Computed values

We ran r2SCAN+rVV10 on AsBaISr [R3m, No. 160] and found that its electron DOS effective mass is 1.1 m_0, its Nc at 300 K is 2.8e+19 cm^-3, its ΔE to next CB is 1.71 eV, its hole effective mass is 3.5 m_0, its hole density-of-states effective mass is 10 m_0 and its VB effective density of states at 300 K is 8.3e+20 cm^-3.
When LiGaUCl6 [P-31c] is calculated with r2SCAN+U, the electron DOS effective mass is 17 m_0, the Nc at 300 K is 1.8e+21 cm^-3, the energy distance to the next-lowest conduction band with the same spin orientation is 0.00 eV, the energy of the opposite-spin conduction band minimum above the CBM is 0.93 eV, the hole effective mass is 1.9 m_0 and the hole density-of-states effective mass is 1.1 m_0.